Simulation summary

| formula | space group | system | functional | mean outward shift of the defect site's first shell of neighbours [Å] | largest shift of a host atom [Å] |
|---|---|---|---|---|---|
| intermetallic PtAgCu3 | R3m, No. 160 | neutral platinum-on-silver antisite defect, 35 atoms/cell | PBE | -0.018 | 0.047 |
| intermetallic NiCu3 | Cmmm, No. 65 | neutral copper-on-nickel antisite defect, 32 atoms/cell | PBEsol | 0.010 | 0.014 |
| ordered In1.5Al0.5O3 | R3, No. 146 | neutral indium-on-aluminum antisite defect, 40 atoms/cell | PBE | 0.172 | 0.212 |
| GeSi2N4 | P21/m | neutral Si vacancy (site 1 of 2), 28-atom cell | PBEsol | 0.093 | 0.149 |